Computed values

| Formula | Symmetry | Functional | Electric field gradient V_zz at Hg [×10²¹ V/m²] | EFG asymmetry parameter η at the Hg site | Hg quadrupolar coupling constant C_Q (absolute value) [MHz] | Highest zero-field quadrupole resonance frequency of the Hg nuclei [MHz] |
|---|---|---|---|---|---|---|
| trigonal K3Hg2CdF9 | P-3m1 | r2SCAN | 3.76 | 0.00 | 35.2 | 17.6 |